Calculated properties

r2SCAN+rVV10 gives monoclinic (P21/c) Hf0.5Zr0.5O2 with Sc on 6.25% of the cation sites and Cl on 3.12% of the anion sites (stress-free, one quasi-random Hf15Zr15Sc2O62Cl2 cell) (remark: not checked against measurements) an average high-frequency dielectric constant ε_∞ of 4.81.

LDA gives (Mg, Nb) co-doped monoclinic ZrO2 (P21/c) with 6.25% Mg and 12.5% Nb on the cation sites (stress-free, one quasi-random Zr26Nb4Mg2O64 cell) (remark: not checked against measurements) an average high-frequency dielectric constant ε_∞ of 5.41.

HSE06 predicts that ZrO2 in the monoclinic P21/c phase with cation-site fractions of 12.5% Y and 6.25% Si and a compensating O-site vacancy fraction of 3.12% (stress-free, one quasi-random Zr26Y4Si2O62 cell) (remark: not checked against measurements; the monoclinic phase is strongly distorted) has an average high-frequency dielectric constant ε_∞ of 4.22.

r2SCAN predicts that (Sc, W) co-doped monoclinic ZrO2 (P21/c) with 6.25% Sc and 3.12% W on the cation sites (stress-free, one quasi-random Zr29Sc2WO64 cell) (remark: not checked against measurements) has an average high-frequency dielectric constant ε_∞ of 4.90.

r2SCAN+rVV10 predicts that vacancy-compensated ZrO2:Al (space group Pca21, 12.5 at.% Al on a cation basis, 3.12% of O sites empty, dopants filling neighboring cation planes ⊥ c in turn) (stress-free, Zr28Al4O62 cell) (remark: not checked against measurements; the polar phase is strongly distorted) has an average high-frequency dielectric constant ε_∞ of 4.79.

r2SCAN+rVV10 gives polar o-phase HfO2 (Pca21, No. 29) with Se at an anion-site fraction of 6.25% (stress-free, Hf32O60Se4 cell) (remark: not checked against measurements) an average high-frequency dielectric constant ε_∞ of 5.31.

LDA gives monoclinic (P21/c) Hf0.5Zr0.5O2 with Tb on 6.25% of the cation sites and compensating vacancies on 1.56% of the O sites (stress-free, one quasi-random Hf15Zr15Tb2O63 cell) (remark: not checked against measurements) an average high-frequency dielectric constant ε_∞ of 5.05.

PBEsol predicts that tetragonal (P42/nmc) Hf0.5Zr0.5O2 with La on 12.5% of the cation sites, Ti on 6.25% of the cation sites and compensating vacancies on 3.12% of the O sites (stress-free, one quasi-random Hf13Zr13La4Ti2O62 cell) (remark: not checked against measurements; the tetragonal cell is distorted, and is tetragonal only on average) has an average high-frequency dielectric constant ε_∞ of 5.34.